DFT results

formula & case & theory & remark & result \\
\hline
amorphous form of InGaZnO4 & O atom (bonded to 1 In, 1 Ga and 2 Zn; 3.78 Å from the defect) at an O vacancy (charge +2; the missing O was bonded to 1 In, 1 Ga and 2 Zn; nearest metals Ga at 2.0 Å, Zn at 2.1 Å, Zn at 2.2 Å, In at 2.4 Å and Ga at 3.5 Å) & r2SCAN meta-GGA & such values missed their lab check; a learned potential made the glass; the sign means little, as η is near 1 & quadrupole coupling C_Q of ¹⁷O -2.31 MHz; field-gradient asymmetry η 0.91 \\
aqueous oxidation of the Si-Si bond of SiH(OSiH3)(SiH3)-SiH3 (a cluster model of silicon's native oxide) by H2O2 & microsolvated by 3 additional H2O, c(etchant) = 1 mol/L, oxidation in multiple steps & PBE0-D3(BJ)/SMD//B3LYP-D4 & this method missed its lab check & Gibbs energy barrier at 25 °C (largest rise from the reactants or any minimum reached first) 81.2 kJ/mol; log10 of the Eyring rate per bond in s⁻¹ (25 °C, 1 mol/L of etchant) -1.4 \\
clean cobalt (0001) surface & ordered monolayer of the amine C4H11N (R-NH2 → RNH2*, R = butyl), 2-molecule cell, 5.44 molecules/nm² & optB88-vdW on rev-vdW-DF2 geometries & not checked against measurements & reaction energy per molecule (from the uncoated surface and the gas, negative if favourable) -1.11 eV \\
an isolated pair of neutral V and Y atoms & lowest electronic state found, relative to the separate atoms & scalar-relativistic Hartree-Fock & not checked against measurements & interaction energy (1.2 Å apart) 52.88 eV; interaction energy (1.3 Å apart) 35.50 eV; interaction energy (1.4 Å apart) 24.03 eV; interaction energy (1.5 Å apart) 16.55 eV; interaction energy (1.6 Å apart) 11.61 eV; interaction energy (1.8 Å apart) 5.961 eV \\